First-principles data

crystal & system & method & mean length of the stretching bonds [Å] \\
\hline
OH-terminated α-cristobalite SiO₂(101) with 4.9 single Si-OH groups per nm² & band of the Mo-O stretch of O bonded to Mo and Si (mixed with the Si-O stretch of O bonded to Mo and Si; one mode per cell) at the reacting site before the step O-MoCl4* + N2H4 → O-MoCl3(NHNH2)* + HCl (earlier: MoCl5 binds at O-H and loses Cl as HCl), 1.6 nm² surface cell & rev-vdW-DF2 & 1.803 \\